Simulation summary

At the r²SCAN+rVV10 level, the etch step (*Si)2(*SiBr)SiBr + HBr(g) → (*Si)(*SiBr)SiBr2 + *SiH (HBr breaking the Si-Si back bond) on Si(100)-(2×1):Br with one Br on each dimer atom (A = 1.18 nm² per surface cell) (remark: other bonds change too; the product probably lies well above its usual form) shows a zero-point correction to the reaction energy (from the separated reactants to the product) of 0.08 eV.